DFT results

compound; space group; functional; average Ca Bader charge [e]; average Sb Bader charge [e]; average Br Bader charge [e]
Ca8Sb5Br; I-4; r²SCAN+rVV10; 1.40; -2.04; -0.95